r²SCAN run on HfGeO4 (Cmmm) finished: CBM effective mass = 0.37 mₑ
PBEsol run on Al3As2Sb (I-4m2) (remark: doubtful) finished: direction-averaged optical dielectric constant = 10.72, isotropically averaged refractive index n(λ → ∞) = 3.274
HSE06 run on InCu2SiS4 (I-42m), on the lattice of AuCu2SiS4 finished: calculated band-gap energy = 0.00 eV
r²SCAN run on WRu (P4/nmm) finished: calculated band-gap energy = 0.00 eV; vs lab value: WRu (phase not stated): band gap 0 eV (a metal, no gap)
PBEsol run on Pb6S3Se2Te (C2/m) (remark: doubtful: the gap is so narrow that the bands may be inverted) finished: CBM effective mass = 0.11 mₑ
PBEsol run on SrC2-II finished: calculated band-gap energy = 2.01 eV
HISS run on Ga5AlN2Sb4 (P3m1) (remark: doubtful) finished: calculated band-gap energy = 0.21 eV
optPBE-vdW run on TiAlSe (P4/nmm) finished: volume per atom = 17.9 Å³/atom
PBEsol run on PbHg4Se4Te (I-4m2) finished: formation energy per atom = -0.19 eV per atom
PBEsol run on HfTa2W3 (Amm2) finished: volume per atom = 17.0 Å³/atom
PBEsol run on Ca2InPN4 (Pmn21) finished: calculated lowest direct band-gap energy E_dir = 0.982 eV
HSE03+SOC run on Mo3Rh (Pm-3n) finished: calculated band-gap energy = 0.00 eV
HISS run on Sr2Au3Ge (R-3m), -1.5% (0001) biaxial strain finished: volume per atom = 22.8 Å³/atom
HISS run on Ru2C (Pnnm), lattice parameters set to Co2C values finished: calculated band-gap energy = 0.00 eV
r²SCAN run on hexagonal WC (P-6m2), +2.4% uniaxial strain along [0001] (remark: without LO-TO splitting) finished: maximum zone-center phonon frequency (no LO-TO splitting) = 596 cm-1
r²SCAN run on Li2AgAsS4 (I-42m), +4.5% (100) biaxial strain finished: volume per atom = 21.5 Å³/atom